Formula; Space group; Theory; Remark; Energy of mixing from Hg2Zn4SSe5 and Hg2Mg4SSe5 in the Cm structure [meV/atom]
Hg₂Mg₂Zn₂SSe₅; Cm; HSE12; doubtful: it includes the strain energy of another functional's geometry; 3.845